Calculated properties

We ran DFT (PBEsol) on a neutral Sr vacancy (next to 4 Ge, 4 Mg and 1 Si) in Sr2Mg2SiGe [P4mm] (24-atom cell, from the pure elements) and found that its defect formation energy is 2.6 eV.

When neutral antisite Ag on the Al sublattice in Zr2AgAl2 [P4/mbm] (vs. pure elements, 40 atoms/cell) is calculated with PET-MAD-S 1.6 (machine-learned potential), the defect formation energy is 1.3 eV.

When neutral antisite Pb on the Te sublattice in ordered PbS0.5Te0.5 [R-3m] (vs. pure elements, 32 atoms/cell) is calculated with MACE-MPA-0 (machine-learned potential), the defect formation energy is 1.9 eV.

We ran hybrid DFT (HSE06) on a neutral O interstitial in Ba3As2P [P-62m] (36-atom cell, from the pure elements) (remark: doubtful: it includes the strain energy of another functional's geometry) and found that its defect formation energy is -3.3 eV.

When a neutral Co vacancy in BaCo2P2O8 [R-3] (vs. pure elements, 52 atoms/cell) is calculated with r2SCAN+rVV10 (remark: doubtful: it includes the strain energy of another functional's geometry), the defect formation energy is 0.4 eV.

We ran DFT (r2SCAN) on a neutral V-on-Pt antisite (12-fold site) in V2FePt6 [P-62m] (27-atom cell, from the pure elements) (remark: not the ground state; doubtful: it includes the strain energy of another functional's geometry) and found that its defect formation energy is -0.3 eV.

When a neutral Te-on-Co antisite (next to 2 Br and 4 Te) in Co2Te2ClBr [Pmm2] (24-atom cell, from the pure elements) is calculated with hybrid DFT (HSE06) (remark: doubtful: it includes the strain energy of another functional's geometry), the defect formation energy is 1.7 eV.

When neutral antisite Al on the Ru sublattice in Hf2RuAl3 [R-3m] (vs. pure elements, 24 atoms/cell) is calculated with PET-OMat-S (machine-learned potential), the defect formation energy is 0.7 eV.

We ran DFT (PBEsol) on a neutral interstitial O atom in MgAu6In [P-6m2] (vs. pure elements, 24 atoms/cell) (remark: doubtful) and found that its defect formation energy is -0.3 eV.

We ran DFT (r2SCAN) on a neutral Ti vacancy in TiTaRuCo5 [Pmm2] (vs. pure elements, 32 atoms/cell) (remark: doubtful: the cells may be in different spin or electronic states, so their differences needn't come from the stated change) and found that its defect formation energy is 1.3 eV.

When a neutral As vacancy in CaCu6As2 [P4/mmm] (vs. pure elements, 36 atoms/cell) is calculated with hybrid DFT (HSE06) (remark: doubtful: it includes the strain energy of another functional's geometry), the defect formation energy is 1.0 eV.

When neutral antisite S on the Pb sublattice (next to 4 S and 2 Se) in ordered PbS0.75Se0.25 [Cmmm] (vs. pure elements, 32 atoms/cell) is calculated with hybrid DFT (HSE06) (remark: doubtful: it includes the strain energy of another functional's geometry), the defect formation energy is 2.7 eV.

When a neutral Sb vacancy in BaZnBiSb [C2/m] (vs. pure elements, 32 atoms/cell) is calculated with optB88-vdW (remark: doubtful: it includes the strain energy of another functional's geometry), the defect formation energy is 1.7 eV.

When a neutral Zn vacancy in SrAg2Zn [R-3m] (32-atom cell, from the pure elements) is calculated with DFT-LDA (remark: doubtful: it includes the strain energy of another functional's geometry), the defect formation energy is 1.6 eV.

We ran DFT-LDA on neutral antisite In on the Ag sublattice (site 2 of 5) in Ag14InSn [P4/mmm] (vs. pure elements, 32 atoms/cell) (remark: doubtful: it includes the strain energy of another functional's geometry) and found that its defect formation energy is -0.4 eV.

We ran PET-OMat-S (machine-learned potential) on a neutral Si-on-Ge antisite in CaAg2GeSi [I4mm] (25-atom cell, from the pure elements) and found that its defect formation energy is 0.1 eV.

We ran PET-OMAD-S (machine-learned potential) on a neutral S vacancy (site 1 of 3) in La3CdAlS7 [P6_3] (vs. pure elements, 24 atoms/cell) and found that its defect formation energy is 2.8 eV.

When a neutral Cl vacancy in Cs2RuCl2Br4 [I4/mmm] (vs. pure elements, 36 atoms/cell) is calculated with DFT (PBEsol), the defect formation energy is 1.7 eV.

We ran r2SCAN+SOC on a neutral Te vacancy (site 4 of 5) in Ge2BiInTe5 [P3m1] (vs. pure elements, 36 atoms/cell) (remark: doubtful: it includes the strain energy of another functional's geometry) and found that its defect formation energy is 0.9 eV.

We ran hybrid DFT (HSE06) on a neutral Cl vacancy (1-fold site) in a sheet of AgAuCl4 (36-atom cell, from the pure elements) (remark: doubtful: a label or description may not fit the structure that was computed) and found that its defect formation energy is 1.3 eV.

When neutral antisite Cu on the Ni sublattice in NiCu5 [Amm2] (36-atom supercell, Ni-rich conditions) is calculated with hybrid DFT (HSE06) (remark: doubtful: it includes the strain energy of another functional's geometry), the defect formation energy is -0.3 eV.

When a neutral Cr vacancy in Rb2CrF5 [P4/mmm] (vs. pure elements, 32 atoms/cell) is calculated with r2SCAN+rVV10, the defect formation energy is 11.1 eV.

We ran DFT (PBEsol) on a neutral H interstitial in CsCd4P3 [P4/mmm] (32-atom cell, from the pure elements) and found that its defect formation energy is 0.5 eV.

We ran DFT (r2SCAN) on a neutral H interstitial in KHBr2 [P6_3/mmc] (vs. pure elements, 32 atoms/cell) (remark: doubtful: two programs disagree under PBEsol) and found that its defect formation energy is 1.2 eV.

When neutral antisite Ca on the Pt sublattice (5-fold site) in Ca2Pt3CuAl4 [P-4m2] (vs. pure elements, 30 atoms/cell) is calculated with MACE-MPA-0 (machine-learned potential), the defect formation energy is 4.3 eV.

When a neutral Pd vacancy (8-fold site) in Sr2Pd3InSn4 [P-4m2] (vs. pure elements, 30 atoms/cell) is calculated with r2SCAN+SOC (remark: doubtful: it includes the strain energy of another functional's geometry), the defect formation energy is 1.2 eV.

When a neutral La interstitial in La12Y3Sc [P4/mmm] (vs. pure elements, 32 atoms/cell) is calculated with DFT (PBEsol), the defect formation energy is 1.6 eV.

We ran DFT (r2SCAN) on a neutral O interstitial in Ag3AuS2 [C2/c] (24-atom cell, from the pure elements) and found that its defect formation energy is -0.1 eV.

We ran DFT (PBEsol) on a neutral S vacancy (site 1 of 3) in In2Ga2S5Se [C2] (vs. pure elements, 30 atoms/cell) and found that its defect formation energy is 1.3 eV.

We ran DFT-LDA on a neutral Te vacancy (site 1 of 2) in Mg3Cd3S4Te2 [Pm] (vs. pure elements, 48 atoms/cell) and found that its defect formation energy is 2.1 eV.

When a neutral O interstitial in LiLaC2O6 [C2/c] (40-atom cell, from the pure elements) is calculated with DFT (r2SCAN), the defect formation energy is 1.7 eV.

When neutral antisite Al on the Ge sublattice in FeAlGe [I4mm] (vs. pure elements, 27 atoms/cell) is calculated with MACE-MPA-0 (machine-learned potential), the defect formation energy is -0.6 eV.